Q: What does LAK on r2SCAN geometries give for a Ga atom (bonded to 4 O at 1.83 to 1.88 Å) (the higher in coupling of 2 such) in Ga2O3 in the amorphous state (undefected host, quenched structure no. 5) (remark: such values missed their lab check; a learned potential made the glass)?
A: The C_Q (e²qQ/h) of ⁷¹Ga is 11.8 MHz.

Task: estimate the HSE06 on r2SCAN geometries result for a Ga atom (neighbours O at 1.84, 1.86 and 1.89 Å; H at 1.56 Å; nearest metal Ga at 2.78 Å; 1.56 Å from the defect) at an O vacancy holding one H (charge -1; as H on metal; the missing O was bonded to 3 Ga; nearest metals Ga at 1.2 Å, Ga at 1.8 Å, Ga at 2.8 Å, Ga at 2.9 Å and Zn at 3.5 Å) in non-crystalline Ga-Zn oxide of metal composition Ga:Zn = 2:1 (remark: such values missed their lab check; a learned potential made the glass; metals trap two of the electrons).
Answer: C_Q (e²qQ/h) of ⁷¹Ga 25.7 MHz and EFG asymmetry parameter η 0.62